DFT results

compound & space group & case & theory & remark & result \\
\hline
AgZn$_2$InTe$_4$ & I-42m, #121 & substitutional copper on the zinc site, 1 in 8 & DFT-r2SCAN & - & length of lattice vector a 6.290 angstrom; unit-cell parameter c 12.53 angstrom; avg. dopant–NN distance (4 neighbors) 2.590 angstrom; relative variation of the volume per atom -0.965 % \\
RuRh$_4$Al$_5$ (110) surface & P4/mmm, #123 & 8.4 Å film & PET-MAD-S 1.6 (machine-learned potential) & - & γ$_{surf}$ 2.22 J m-2 \\
NiAs-type titanium monosulfide & - & substitutional selenium on the sulfur site, 1 in 18 & DFT-r2SCAN & - & length of lattice vector a 3.279 angstrom; unit-cell parameter c 6.430 angstrom; avg. dopant–NN distance (6 neighbors) 2.565 angstrom; relative variation of the volume per atom 0.943 % \\
Pd$_2$AuCuSn$_4$ (10-10) surface & P-3m1, #164 & 10.7 Å film & HSEsol & - & calculated E$_{gap}$ 0.00 eV \\
MgY$_4$Te$_5$ & I4/m, #87 & - & PET-OMat-S (machine-learned potential) & without LO-TO splitting & ω$_{max}$(Γ) 203 1/cm \\
FePd$_3$ (100) surface & I4/mmm, #139 & 7.7 Å film & BLYP & doubtful: it includes the strain energy of another functional's geometry & γ$_{surf}$ 1.15 J m-2 \\
Hg$_6$SeTe$_5$ & P2, #3 & - & DFT-PBEsol & - & calculated largest energy gap near the Fermi level 0.338 eV; calculated HOMO-LUMO gap 0.338 eV \\
In2SeS & Pmn21 & (110) surface, 3.8 Å film & r²SCAN+D4 & - & calculated E$_g$^dir 1.531 eV \\
Pd13B2 & P-1 & - & r²SCAN-L & - & density of states N(E) averaged over approximately E$_F$ ± 0.4 eV 1.007 states/eV per atom \\
InGa$_2$AlAs$_4$ & C2, #5 & - & r²SCAN+rVV10 & - & average electron effective mass 0.07 m₀ \\
ScZn$_2$Ga$_2$ & I4/mmm, #139 & - & WC & - & calculated E$_{gap}$ 0.00 eV \\
Li$_2$AcBS$_4$ (100) surface & I-42m, #121 & 12.6 Å film & DFT-PBEsol & - & γ$_{surf}$ 0.74 J m-2 \\
LaNiSb & P6$_3$/mmc, #194 & substitutional bismuth on the antimony site, 1 in 8 & mBEEF & doubtful: it includes the strain energy of another functional's geometry & substitution energy E$_{sub}$ 0.75 eV \\
Pt$_2$Ge & P31m, #157 & substitutional beryllium on the germanium site (site 1 of 2), 1 in 9 & DFT-HSE06 & - & substitution energy E$_{sub}$ -0.10 eV \\
Sc3Ga4Ge2 & P-62m & - & DFT-PBEsol & - & density of states N(E) averaged over approximately E$_F$ ± 0.2 eV 0.419 states/eV per atom; isotropic shear modulus μ (Hill approximation) 42.90 GPa; Young's modulus E in the Hill approximation 110.7 GPa; second-order elastic constant C$_{11}$ 145.7 GPa; second-order elastic constant C$_{12}$ 71.04 GPa; second-order elastic constant C$_{13}$ 53.97 GPa \\
Ti$_2$WMoSe$_8$ & Imm2, #44 & substitutional antimony on the selenium site (site 3 of 4), 1 in 16 & rev-vdW-DF2 & - & density of states N(E) averaged over approximately E$_F$ ± 0.4 eV 0.368 states/eV per atom \\
YFe$_4$Sn$_6$ & I-42m, #121 & - & MACE-MPA-0 (machine-learned potential) & - & volume 19.9 A^3/atom \\
Ir$_5$Ge$_7$ & I4mm, #107 & substitutional iron on the iridium site (5-fold site), 1 in 15 & DFT-r2SCAN & - & density of states N(E) averaged over approximately E$_F$ ± 0.4 eV 0.401 states/eV per atom \\
Co2Pt2NiAl & - & (110) film, about 8 Å thick & PBEsol+DMFT & - & largest long-lived d-shell local moment in the paramagnetic state 1.791 Bohr magnetons; maximum instantaneous local moment of a d shell 1.975 Bohr magnetons \\
CaZnAs (010) surface & C2/m, #12 & 12.6 Å film & PET-MAD-S 1.6 (machine-learned potential) & - & γ$_{surf}$ 0.67 J m-2 \\
Ca2Pd4Ga3Sb & P-4m2 & - & AM05 & - & density of states N(E) averaged over approximately E$_F$ ± 0.4 eV 0.456 states/eV per atom \\
IrRh$_2$Co$_4$ (100) surface & C2/m, #12 & 12.7 Å film & DFT-HSE06 & - & calculated E$_{gap}$ 0.00 eV \\
Ca$_6$ZnGa & I4/mmm, #139 & neutral gallium antisite on the zinc site, 32-atom cell & DFT-r2SCAN & - & density of states N(E) averaged over approximately E$_F$ ± 0.4 eV 0.748 states/eV per atom \\
In8TeS2Se5 & - & neutral In vacancy (site 1 of 8) in a sheet, 32-atom cell & DFT-HSE06 & doubtful & E$_{vac}$ − E$_F$ 5.71 eV \\